Calculated properties

Crystal  Case  Method  Remark  Result
amorphous Ga-Zn oxide (Ga:Zn = 1:1)  Ga atom (bonded to 4 O; 3.61 Å from the defect) at an O vacancy holding one H (charge +1; as H on metal; the missing O was bonded to 2 Ga and 1 Zn; nearest metals Ga at 1.8 Å, Ga at 2.7 Å, Zn at 3.0 Å, Zn at 3.5 Å and Ga at 3.6 Å)  HSE06 on r²SCAN geometries  such values missed their lab check; a learned potential made the glass  C_Q (e²qQ/h) of ⁷¹Ga 20.3 MHz
amorphous InGaO_x (In/Ga = 1/2)  Ga atom (neighbours O at 1.82, 1.86 and 1.92 Å; H at 1.57 Å; nearest metal Ga at 3.06 Å; 1.57 Å from the defect) at an O vacancy holding one H (charge -1; as H on metal; the missing O was bonded to 1 In and 2 Ga; nearest metals Ga at 1.8 Å, In at 2.1 Å, Ga at 2.4 Å, In at 3.0 Å and Ga at 3.6 Å)  LAK on r²SCAN geometries  such values missed their lab check; a learned potential made the glass; it may ionize in a larger cell; metals trap two of the electrons, and in HSE06 such forms are almost never as stable as charge +1  C_Q (e²qQ/h) of ⁷¹Ga 20.7 MHz; electric field gradient asymmetry parameter 0.41